DFT results

We ran r2SCAN-D4/SMD//B3LYP-D4 on the aqueous cleavage of the Si-O bond of Si(OH)2-O in the ring Si(OH)2O(SiH2O) (a cluster model of strained SiO2) by two HF (associative mechanism, 3 additional explicit waters, preformed etchant complex at 1 mol/L) (remark: this method missed its lab check; in ωB97M-V/SMD it lies below a neighboring minimum, so is no barrier from that side) and found that its Gibbs energy of the second transition state relative to the separated reactants (Si-O breaks and 3 H transfers, 25 °C) is -23.6 kJ/mol.

When the aqueous cleavage of the Si-O bond of Si(OSiH3)3-OSiH3 (a cluster model of SiO2) by two HF (3 further explicit waters, etchant at 1 mol/L, its parts already together, associative path) is calculated with LC-ωPBE-D3(BJ)/SMD//B3LYP-D4 (remark: this method missed its lab check; in ωB97M-V/SMD it lies below a neighboring minimum, so is no barrier from that side), the Gibbs energy of the second transition state relative to the separated reactants (H transfer, 25 °C) is 55.8 kJ/mol.

We ran ωB97M-V/C-PCM//B3LYP-D4 on Si–Si bond scission by OH⁻ in water for the silicon model cluster Si(OH)3–SiH(SiH3)2 (3 additional explicit H₂O, etchant at 1 mol L⁻¹, associative reaction path) (remark: this method missed its lab check; in ωB97M-V/SMD it lies below a neighboring minimum, so is no barrier from that side) and found that its Gibbs energy of the second transition state relative to the separated reactants (Si-Si breaks, 25 °C) is -1.1 kJ/mol.

We ran ωB97M-V/C-PCM//B3LYP-D4 on Ge–Ge bond cleavage in GeH(GeH3)(OH)-GeH3 (Ge cluster model) by H2O, assisted by H3PO4, in aqueous solution (3 extra explicit H2O, [etchant] = 1 M, direct route, no adduct) (remark: this method missed its lab check; in ωB97M-V/SMD it lies below a neighboring minimum, so is no barrier from that side) and found that its Gibbs energy of the second transition state relative to the separated reactants (H transfer, 25 °C) is 163.5 kJ/mol.

When the aqueous cleavage of the Ge-Ge bond of GeH(GeH3)2-GeH3 (a cluster model of germanium) by acid hydrolysis with H3O⁺ (dissociative mechanism, 3 additional explicit waters, etchant concentration 1 mol/L) is calculated with ωB97M-V/SMD//B3LYP-D4 (remark: this method missed its lab check; no saddle was found, so a constrained structure stands in for it), the Gibbs energy of the second transition state relative to the separated reactants (Ge-O forms, 25 °C) is 138.7 kJ/mol.

When hydrated HF and H3O⁺ cleaving the Ge-Ge bond of GeH(GeH3)2-GeH3, a cluster model of Ge (+3 explicit H2O, [etchant] = 1 mol/L, preassociated, dissociative) is calculated with PBE0-D3(BJ)/SMD//B3LYP-D4 (remark: this method missed its lab check; no saddle was found, so a constrained structure stands in for it), the Gibbs energy of the second transition state relative to the separated reactants (Ge-F forms and H transfer, 25 °C) is 137.0 kJ/mol.

We ran ωB97M-V/C-PCM//B3LYP-D4 on the aqueous cleavage of the Si-O bond of Si(SiH3)3-OH (a cluster model of silicon) by acid hydrolysis with H3O⁺ (3 additional explicit H₂O, etchant at 1 mol L⁻¹, associative reaction path) (remark: this method missed its lab check; no saddle was found, so a constrained structure stands in for it; probably too high, as the hydronium must stay beside the bond) and found that its Gibbs energy of the second transition state relative to the separated reactants (Si-O breaks, 25 °C) is 68.3 kJ/mol.

We ran ωB97M-V/SMD//B3LYP-D4 on aqueous-phase rupture of the Si–O linkage by H2O in tin silicate modeled as the cluster SiF3-OSn(OH)3 (associative pathway in pure water, 3 extra explicit H2O) (remark: this method missed its lab check; in ωB97M-V/SMD it lies below a neighboring minimum, so is no barrier from that side; includes the metal's uptake of water; the metal may hold too few waters; forms with a further bridge, which can be much lower, were left out) and found that its Gibbs energy of the second transition state relative to the separated reactants (H transfer, 25 °C) is -29.2 kJ/mol.